| Compound | Symmetry | Method | Result | experimental value |
|---|---|---|---|---|
| Li5Al3Si2As2 | #119 | HSE06 | theoretical minimum direct energy gap 0.98 eV; density 2.56 g/cc | - |
| Ag6ZnGa | #225 | r2SCAN | net magnetization 0.00 μB/atom | - |
| BaSO4 | I41/amd | r2SCAN, of the electrons alone, at long wavelengths | refractive index (RI) 1.669; birefringence δ 0.019 | BaSO4 (barite): refractive index = 1.636 (single value listed for biaxial crystal); BaSO4 (barytes, Pnma): size of the birefringence = 0.012 (at 589 nm, gamma minus alpha) |
| KLiAs2 | #20 | r2SCAN+rVV10 | ΔEf -0.59 eV per atom | - |
| Li2TlBi3F16 | #81 | r2SCAN, static, by perturbation theory | powder average of the second-order non-linear coefficient d at zero frequency 6.54 pm/V; largest zero-frequency second-harmonic coefficient d for co-polarized fields 8.94 pm/V | - |
| Li3TlCl6 | #163 | r2SCAN, of the electrons alone, at long wavelengths | birefringence δ 0.041; refractive index (RI) 1.829 | - |
| Mn2Os7C | P-6m2 | r2SCAN | net magnetization 0.00 μB/atom | - |
| LuZrCN | #123 | r2SCAN | cell volume per atom 13.1 Å³ per atom | - |